[PBE0@PBE] Zn2PI, sheet, on the lattice of Zn2PBr (remark: doubtful): electron affinity = 1.8 eV
[HSEsol] hafnium disulfide, two-dimensional (2D) nanosheet: electron affinity = 5.0 eV
[PBEsol] ordered Sn₀.₅Ge₀.₅S, two-dimensional (2D) nanosheet (remark: doubtful): electron affinity = 3.2 eV
[LAK] BiSbS3, sheet, on the lattice of BiSbSe3 (remark: doubtful): electron affinity = 5.5 eV
[r2SCAN] Sb₂SnTe₄, two-dimensional (2D) nanosheet, biaxially strained in plane by -0.8%: electron affinity = 4.1 eV
[r2SCAN] Ge2MoCrTe6, sheet: electron affinity = 4.8 eV
[LDA] ordered Sn₀.₅Ge₀.₅O, two-dimensional (2D) nanosheet (remark: doubtful: it relaxed to a cell whose proportions differ from the given one's by over 8%): electron affinity = 3.5 eV
[HSE06@PBE] ordered SnSe₀.₅S₁.₅, two-dimensional (2D) nanosheet, biaxially strained in plane by +0.75%: electron affinity = 5.1 eV
[PBEsol] BiGeScTe₄, two-dimensional (2D) nanosheet (remark: doubtful): electron affinity = 4.8 eV
[r2SCAN] molybdenum ditelluride, two-dimensional (2D) nanosheet, in-plane uniaxial ε = +3%, ⊥ shortest lattice translation: electron affinity = 4.1 eV
[PBE+D3(BJ)] ordered InTe₀.₂₅S₀.₂₅Se₀.₅, two-dimensional (2D) nanosheet (remark: doubtful): electron affinity = 4.2 eV
[PBEsol] zirconium diselenide, two-dimensional (2D) nanosheet: electron affinity = 5.2 eV
[revPBE] Bi₂Te₄Zn, two-dimensional (2D) nanosheet: electron affinity = 4.4 eV
[PBE+D3] In3GaS4, sheet (remark: doubtful): electron affinity = 4.3 eV
[HSE06] SSeZr, two-dimensional (2D) nanosheet: electron affinity = 5.1 eV
[HSE06] platinum disulfide, two-dimensional (2D) nanosheet: electron affinity = 4.4 eV